Calculated properties

Crystal & Symmetry & System & Method & Remark & Result & experimental value \\
\hline
Bi & - & (0001)-cut slab, about 8 Å thick, with Sb for the outermost Bi & DFT (PBE) & doubtful & work function φ 4.7 eV & - \\
Mg3ZnS3O & Amm2 & - & DFT (PBEsol) & doubtful & directionally averaged hole effective mass (harmonic mean) 0.481 m_e & - \\
Fe6PtPd & P4/mmm & neutral Pd on the Fe site (site 2 of 2), 32-atom cell & DFT (PBEsol) & - & mean radial shift ⟨Δr⟩ of the defect's first neighbours (negative if inward) 0.026 angstrom; maximum host-atom displacement Δr_max 0.044 angstrom & - \\
(10-10) Ti3Nb3Bi2 surface & R32 & 4.3 Å film & DFT (PBEsol) & - & mean nearest-neighbor separation 2.640 angstrom; distance between the top and bottom atomic planes of the slab 3.196 angstrom; closest atom–atom distance 2.469 angstrom & - \\
GeSb2STe3 & R3m & two-dimensional structure, 1 layer & PET-MAD-S 1.6 (machine-learned potential) & doubtful: it includes the strain energy of another functional's geometry & formation enthalpy -0.1 eV atom⁻¹ & - \\
ScAlGa6O12 & P1 & - & SevenNet-0 (machine-learned potential) & - & mean atomic volume 11 Å³/atom & - \\
(001) Ta2TiC3 surface & Immm & 14.1 Å film & DFT (PBE) & - & surface energy γ 3.6 J/m2 & - \\
Zr2N & P42/mnm & (001) surface, 8.2 Å film & DFT (PBEsol) & - & work function φ 3.1 eV & - \\
(0001) Pt2Rh surface & P-3m1 & 13.6 Å film & DFT (PBE) & - & work function φ 5.6 eV & - \\
Mg2PBr & P-6m2 & - & DFT (PBE) & - & electron effective mass 0.21 m_e & - \\
Ta6CN2 & P312 & neutral O interstitial defect, 27-atom cell, from the pure elements & DFT (PBE) & - & E_f -1.2 eV & - \\
ZrTiN2 & R-3m & neutral Ti vacancy defect, 28-atom cell & DFT (LDA) & - & electronic DOS in a window of about ±0.4 eV centered on the Fermi energy 0.301 states/eV per atom & - \\
L12 FeCu3 & Pm-3m & - & EAM (force field) & not the ground state & isotropic shear modulus μ (Hill approximation) 40.47 GPa; Young's modulus (Voigt–Reuss–Hill average) 110.0 GPa; maximum zone-centre phonon frequency ω_max of the modelled cell 273.2 cm⁻¹; mixing enthalpy (reference states: Fe and Cu, both in space group Fm-3m) 7.064 meV per atom; νH 0.359 & - \\
In2GaSb3 & Pm & Te dopant on a Sb site (site 2 of 6), 1 in 12 & PET-OMAD-S (machine-learned potential) & - & substitutional energy -0.4 eV & - \\
2H-MoTe2 & - & two-dimensional structure, 2 layers & DFT (LDA) & - & ionization energy 5.0 eV & MoTe2 (P63/mmc): ionisation energy 4.9 eV ((0001) face, photoemission) \\
Li4SiO4 & Cmcm & - & MACE-MPA-0 (machine-learned potential) & - & formation enthalpy -2.5 eV atom⁻¹ & Li4SiO4 (P21/m): formation enthalpy -552.5 kcal/mol (298 K) \\